lithium tantalum oxide Li8Ta2O9 (P-1, No. 2), point defect Ta_Li, site 2i at 0.29 0.63 0.05, in the growth that favours it most by r²SCAN with HSE06 band edges (remark: further charges may be stable) => midgap formation energy -2.40 eV
intermetallic Ti4CrRh3 (P4/mmm, No. 123) by r²SCAN+SOC => orbital moment μL of Cr for spins parallel to the c axis -0.003 μB, orbital moment of Cr for a-axis magnetisation -0.002 μB
Pm-3m MgPd(100) on P-3m1 SrMg2Bi2(10-11) by r²SCAN+rVV10 with HSE06 band edges (remark: this method failed a lab check: a barrier's change between two metals on one substrate) => Schottky barrier Φp -0.04 eV
SrHf4(AsO4)6 (R-3, No. 148), at 300 K by r2SCAN => phononic part of the thermal conductivity for heat flow along the crystallographic a axis 0.98 W/m·K, κ_lat (b axis) 0.98 W/m·K, lattice part of the thermal conductivity along c 0.99 W/m·K
strontium platinum germanide Sr2PtGe3 (Fmmm, No. 69) by r2SCAN => principal EFG component Vzz at the Pt site 29.8 ×10²¹ V/m², asymmetry parameter of the electric field gradient at Pt 0.03
RhPO4 (Imma) by r²SCAN+SOC (remark: The undoped crystal's own electrons and holes change the coefficient by 10 μV/K or more up to 10¹⁸ per cm³ at 900 K, and the second set's often at heavier doping and lower temperature too. Those values hang on the gap, and on giving electrons and holes the same relaxation time. r2SCAN usually makes a gap too narrow. HSE06 gives these bands a gap of 3.14 eV) => thermoelectric power of the undoped crystal parallel to the a axis at 900 K 153 μV K⁻¹
intermetallic LaIrCuZn (R3m, No. 160) by r2SCAN => principal EFG component Vzz at the Ir site 25.8 ×10²¹ V/m², asymmetry parameter of the electric field gradient at Ir 0.00
Al(111) deposited on NiGe(111) by r²SCAN+rVV10 (remark: this method failed its lab check) => contact angle θ 40 deg
intermetallic CaIrZnGa (C2/m, No. 12) by r2SCAN => principal EFG component Vzz at the Ir site -13.9 ×10²¹ V/m², asymmetry parameter of the electric field gradient at Ir 0.43
Ag2HgSiSe2S2 (C2, No. 5) by r2SCAN => rms displacement of Si along the a axis at 298 K 0.112 Å, √⟨u_b²⟩ of Si at 298 K 0.106 Å, u_rms,∥c(Si, 298 K) 0.107 Å, rms displacement of Se along the a axis at 298 K 0.143 Å, √⟨u_b²⟩ of Se at 298 K 0.162 Å, u_rms,∥c(Se, 298 K) 0.160 Å
Ti5Rh4Ir (P4/mmm) by r2SCAN => principal EFG component Vzz at the Ir site -1.68 ×10²¹ V/m², asymmetry parameter of the electric field gradient at Ir 0.00, Ir quadrupolar coupling constant CQ (absolute value) 33.2 MHz, highest pure quadrupole resonance frequency of iridium 16.6 MHz
zirconium iridium platinum silicide Zr2IrPt3Si4 (P-4m2, No. 115) by r2SCAN => principal EFG component Vzz at the Ir site -15.1 ×10²¹ V/m², asymmetry parameter of the electric field gradient at Ir 0.00
MnCo3Si4 (R3) by r²SCAN+SOC => orbital moment μL of Co for spins parallel to the c axis 0.014 μB, orbital moment of Co for a-axis magnetisation 0.012 μB
lanthanum niobium oxide LaNb7O12 (P21/c, No. 14), hole transport by r²SCAN+SOC (remark: The undoped crystal's own electrons and holes change the coefficient by 10 μV/K or more up to 10¹⁹ per cm³ at 600 K and up to 10²⁰ at 900 K, and the second set's often at heavier doping and lower temperature too. Those values hang on the gap, and on giving electrons and holes the same relaxation time. r2SCAN usually makes a gap too narrow) => max. power factor/τ (T = 900 K) 6.5 ×10¹⁰ W/(m K² s)
scandium gold antimonide Sc6AuSb2 (P-62m, No. 189) by r2SCAN => principal EFG component Vzz at the Au site 11.8 ×10²¹ V/m², asymmetry parameter of the electric field gradient at Au 0.00, Au quadrupolar coupling constant CQ (absolute value) 156 MHz, highest pure quadrupole resonance frequency of gold 78.2 MHz, principal EFG component Vzz at the Sb site 0.57 ×10²¹ V/m²
glassy arsenic-tellurium (19 at.% As and 81 at.% Te) by r²SCAN with HSE06's shift => calculated optical band gap (Tauc) 0.630 eV
IrSn2 on AlGaN2(10-10) by r²SCAN with HSE06 band edges (remark: this method failed its lab check) => Schottky barrier Φn 1.86 eV, Schottky barrier Φp 2.32 eV
chromium(III) sulfate (R-3, No. 148), at 600 K by r²SCAN+U => lattice thermal conductivity 1.8 W/m·K, lattice thermal conductivity without isotope scattering 1.8 W/m·K, κph with boundary scattering for 100 nm grains 1.7 W/m·K, phonon thermal diffusivity 0.64 mm²/s, specific-heat-weighted anharmonic phonon linewidth in percent of frequency 3.4
CaPdPtAl2 (P4/nmm) by r2SCAN => principal EFG component Vzz at the Pt site -3.02 ×10²¹ V/m², asymmetry parameter of the electric field gradient at Pt 0.00
scandium gold antimonide ScAu2Sb (P4/mmm, No. 123) by r2SCAN => Au quadrupolar coupling constant CQ (absolute value) 86.4 MHz, highest pure quadrupole resonance frequency of gold 45.6 MHz
intermetallic ZrWCr (Imma, No. 74) by r2SCAN (remark: The state that began with all its spins parallel has lost its moments, and lies 49 meV per spin above this order in r2SCAN, which is far less than parallel spins do in the model. So its spins don't follow the model, and none of these values can be relied on) => mean spins by Hirshfeld partitioning (Cr) 1.82 μB
intermetallic SrIr2In3 (Cmcm, No. 63), 193Ir Mössbauer spectroscopy by r2SCAN => Ir quadrupole splitting -2.49 mm/s, principal EFG component Vzz at the Ir site -16.0 ×10²¹ V/m², asymmetry parameter of the electric field gradient at Ir 0.23
barium palladium iodide Ba4PdI4 (C2/m, No. 12) by r²SCAN+rVV10 => magnetic moment 0.00 μB per atom
C11H10N2O3S (P-1) by r²SCAN+rVV10 shifted to the HSE06 gap => absorption coefficient at 589 nm from direct transitions 3.5 per μm